Computed values

compound	space group	case	functional	result
AuRhO2	P63/mmc	-	HISS+SOC	theoretical band gap E_g 2.25 eV
Sc₂PtPdGa₄	#38	(010) slab, film 10.6 angstroms in thickness	PET-OMAD-S (machine-learned potential)	surface energy 1.49 J/m2